Simulation summary

* BN (space group F-43m), Mn on B's site, charge +1, spin 1/2, about D2d symmetry, nucleus: Mn with 4 N at 1.75 Å, part of the defect and with the most spin: DD-PBE0 on HSE06 geometries (remark: transition-metal guests' couplings missed their lab check; the orbital term is left out, and may be large) ⁵⁵Mn isotropic hyperfine coupling constant -56.8 MHz, ⁵⁵Mn dipolar HFC constant (A∥ − A_iso)/2 147 MHz
* GaN, Mn_Ga-In_Ga pair, charge +2, spin 1, about C1 symmetry, nucleus: Mn with 4 N at 1.78 to 1.82 Å, part of the defect and with the most spin: PBEsol on HSE06 geometries (remark: transition-metal guests' couplings missed their lab check; the orbital term is left out, and may be large) ⁵⁵Mn isotropic hyperfine coupling constant -83.6 MHz, ⁵⁵Mn dipolar HFC constant (A∥ − A_iso)/2 2.33 MHz